| crystal | space group | theory | result |
|---|---|---|---|
| tetragonal NiInSi | I4mm | PET-OMat-S (machine-learned potential) | atomic volume 16 A^3/atom |
| monoclinic Sc2InAlN4 | P2/m | MACE-MPA-0 (machine-learned potential) | bulk modulus 208 GPa |